| Compound | Symmetry | Case | experiment | Theory | Result |
|---|---|---|---|---|---|
| HfZr2GeO8 | P-4m2 | at 16 GPa | - | DFT-PBEsol | cell parameter a 3.446 Å; c 10.15 Å; density ρ 7.741 g cm⁻³; average nearest-neighbour interatomic distance 1.990 Å; minimum distance from Ge to its nearest neighbors 1.941 Å; distance from germanium to the furthest atom in its first coordination sphere 1.941 Å |
| MnTmEuC₂ | #62 | - | - | PBE+U | cell parameter a 6.313 Å; lattice parameter b 5.186 Å; c 9.958 Å |
| ZnMgO₂ | #166 | +2.4% (0001) biaxial strain | - | DFT-PBEsol | cell parameter a 3.079 Å; c 14.40 Å; density ρ 5.126 g cm⁻³; average nearest-neighbour interatomic distance 2.137 Å; minimum distance from Zn to its nearest neighbors 2.161 Å; distance from zinc to the furthest atom in its first coordination sphere 2.161 Å |
| Ca | #225 | pressurized to 8 GPa | Ca (fcc, Fm-3m) at ambient pressure: density = 1.54 g/cm³ (293 K, macroscopic) | DFT-PBE | cell parameter a 5.007 Å; density ρ 2.120 g cm⁻³; average nearest-neighbour interatomic distance 3.541 Å |
| CrPt2CoO4 | C2/m | -1.5% biaxial strain in the (001) plane | - | DFT-PBEsol | cell parameter a 11.94 Å; lattice parameter b 2.813 Å; c 4.967 Å; density ρ 11.33 g cm⁻³; average nearest-neighbour interatomic distance 1.919 Å; minimum distance from O to its nearest neighbors 1.892 Å |
| B2NP | P3m1 | - | - | PBE+D3(BJ) | cell parameter a 2.686 Å; c 18.87 Å; density ρ 2.815 g cm⁻³; average nearest-neighbour interatomic distance 1.685 Å; minimum distance from B to its nearest neighbors 1.535 Å; distance from boron to the furthest atom in its first coordination sphere 1.903 Å |
| corundum-type Ti2O3 | R-3c | +0.5% uniaxial strain along [11-20] | unstrained Ti2O3 (corundum type, R-3c): density = 4.58 g/cm³ (298 K); unstrained Ti2O3 (corundum, R-3c): a = 5.155, c = 13.61 Å | DFT-PBE | cell parameter a 5.104 Å; density ρ 4.524 g cm⁻³; average nearest-neighbour interatomic distance 2.022 Å |
| FeBa₃N₃ | #176 | -1.5% (0001) biaxial strain | - | DFT-PBEsol | cell parameter a 7.842 Å; c 5.634 Å; density ρ 5.643 g cm⁻³; average nearest-neighbour interatomic distance 2.181 Å; minimum distance from Fe to its nearest neighbors 1.719 Å; distance from iron to the furthest atom in its first coordination sphere 1.719 Å |
| CuMgPCl | #25 | pressurized to 3 GPa | - | DFT-PBE | cell parameter a 3.365 Å; lattice parameter b 4.152 Å; c 5.988 Å; density ρ 3.063 g cm⁻³; average nearest-neighbour interatomic distance 2.314 Å; minimum distance from Mg to its nearest neighbors 2.423 Å |
| ZrHf₂Si₃N₈ | #1 | +1% (010) biaxial strain | - | DFT-PBEsol | cell parameter a 5.780 Å; lattice parameter b 5.706 Å; c 5.808 Å; density ρ 6.546 g cm⁻³; average nearest-neighbour interatomic distance 1.807 Å; minimum distance from Zr to its nearest neighbors 1.971 Å |
| ReVS₄ | #187 | pressurized to 6 GPa | - | r2SCAN+rVV10 | cell parameter a 3.113 Å; c 11.24 Å; density ρ 6.434 g cm⁻³; average nearest-neighbour interatomic distance 2.347 Å; average distance from the V site to its 6 nearest neighbors 2.315 Å |
| alpha-LiH₂N | #82 | pressurized to 6 GPa | LiH2N (tetragonal, I-4) at ambient pressure: a = 5.034, c = 10.256 Å, density = 1.18 g/cm³ | DFT-PBEsol | cell parameter a 4.620 Å; c 9.858 Å; density ρ 1.450 g cm⁻³; average nearest-neighbour interatomic distance 1.273 Å; minimum distance from N to its nearest neighbors 1.029 Å; distance from nitrogen to the furthest atom in its first coordination sphere 1.031 Å |
| W₂S₃Te | #156 | -1.2% strain applied along the [11̄00] axis | - | PBE+D3(BJ) | cell parameter a 3.207 Å; c 12.55 Å; density ρ 8.729 g cm⁻³; average nearest-neighbour interatomic distance 2.457 Å; minimum distance from W to its nearest neighbors 2.398 Å; distance from tungsten to the furthest atom in its first coordination sphere 2.711 Å |
| Sr₂OBr₂ | #65 | - | - | DFT (r2SCAN) | cell parameter a 5.500 Å; lattice parameter b 13.62 Å; c 3.568 Å; density ρ 4.361 g cm⁻³; average nearest-neighbour interatomic distance 2.796 Å |
| SrSnZr2O6 | P4/mmm | - | - | DFT-PBEsol | cell parameter a 4.121 Å; c 8.249 Å; density ρ 5.745 g cm⁻³; average nearest-neighbour interatomic distance 2.229 Å |
| VMo2TaC4 | R3m | - | - | DFT-PBE | cell parameter a 3.089 Å; c 29.95 Å; density ρ 9.495 g cm⁻³; average nearest-neighbour interatomic distance 2.154 Å; minimum distance from C to its nearest neighbors 2.085 Å; distance from carbon to the furthest atom in its first coordination sphere 2.227 Å |